Calculated properties

Task: estimate the DFT (r2SCAN) result for LaFe<sub>2</sub>GeSi (I4mm).
Answer: CIELAB lightness 73, color coordinate a* -2, b* 5 and chroma C* 5

Task: estimate the DFT (r2SCAN) result for intermetallic Y<sub>4</sub>NiRh<sub>3</sub> (Pmmm).
Answer: CIELAB lightness 72, color coordinate a* 8, b* 7 and chroma C* 11

Q: What does DFT (r2SCAN) give for the samarium platinum phosphide Sm<sub>2</sub>Pt<sub>6</sub>P<sub>3</sub> (I4<sub>1</sub>/amd)?
A: The CIELAB lightness is 74, the color coordinate a* is -1, the b* is 7 and the chroma C* is 7.

Q: What does DFT (r2SCAN) give for CaAgIn3 (I4mm)?
A: The CIELAB lightness is 83, the color coordinate a* is 2, the b* is -3 and the chroma C* is 4.